Calculated properties

Crystal, Space group, Theory, net magnetic moment μ [μB/atom]
orthorhombic CrLiRb2S4, "Fddd, no. 70", r2SCAN+rVV10, 0.12
TaMo2O6, P42nm, r2SCAN+U, 0.00
orthorhombic MnCuSbS4, "Imma, no. 74", r²SCAN, 0.56
Fe2Pt9Au, P4/mmm, r²SCAN, 0.83
Ba2CrN3, P-1, r²SCAN, 0.00
Ra2NbF8, Cm, r²SCAN, 0.00
triclinic WFeCa2O6, "P1, no. 1", r2SCAN+U, 0.00
monoclinic FeLa2CaO6, "C2/m, no. 12", r2SCAN+U, 0.00
monoclinic Pu2PaNa3S6, "C2/m, no. 12", r²SCAN, 1.00
Y5CoSb2, Pnma, r2SCAN+rVV10, 0.00
orthorhombic CoMn2Hf3, "Pmmm, no. 47", r²SCAN, 0.34
cubic Rh4FeCoS8, "F-43m, no. 216", r²SCAN, 0.07
tetragonal ordered Ta0.5Nb0.5Fe, "P4/mmm, no. 123", r²SCAN, 0.52
trigonal RuCdLiF6, "P-31c, no. 163", r²SCAN, 0.11
tetragonal Ga5CoV, "P4/mmm, no. 123", r²SCAN, 0.00
K3NpSb2Te6, C2/m, r2SCAN+rVV10, 0.00
monoclinic YGdBr6, "C2, no. 5", r2SCAN+rVV10, 0.88
monoclinic NiSbSe4, "P2/m, no. 10", r2SCAN+rVV10, 0.00
hexagonal FeTi6Te2, "P-62m, no. 189", r²SCAN, 0.03
rhombohedral CoTl3Na3F8, "R-3m, no. 166", r2SCAN+U, 0.20
CeIn2GaI6, R3, r2SCAN+U, 0.10
orthorhombic CdBa2Li2, "Immm, no. 71", r²SCAN, 0.02
CrFeAl12, Amm2, r²SCAN, 0.03
tetragonal Bi2InTi5, "I4/mcm, no. 140", r²SCAN, 0.00
Ni5GeB, P4/mmm, r²SCAN, 0.07
monoclinic Ti2NpK3Se6, "C2/m, no. 12", r2SCAN+rVV10, 0.50
hexagonal Ir3Ni, "P-6m2, no. 187", r²SCAN, 0.00
tetragonal Ni12CoCr3, "P4/mmm, no. 123", r²SCAN, 0.86
orthorhombic MnNi2Ge, "Cmcm, no. 63", r²SCAN, 1.08
orthorhombic OsMnPb2O8, "Cmmm, no. 65", r²SCAN, 0.00
Pb2InNpO8, Cmmm, r²SCAN, 0.00
Fe3Co2Pt3, Immm, r²SCAN, 1.76